DFT results

Rh on 3C-SiC(110) | r²SCAN with HSE06 band edges (remark: this method failed its lab check) | Schottky barrier to the conduction band 0.96 eV | Schottky barrier to the valence band 1.26 eV